V5Al2B4 (space group Immm) | r2SCAN meta-GGA | G: 151 GPa | modulus of elasticity: 359 GPa
CoIr2Zn (space group P-6m2) | DFT (PBEsol) | formation energy per atom: -0.06 eV/atom